When Cs1 Cu2 P1 [I4_1/amd, no. 141] (pressurized to 1 GPa) is calculated with PET-MAD-S 1.6 (machine-learned potential), the volume is 28.9 Å³/atom.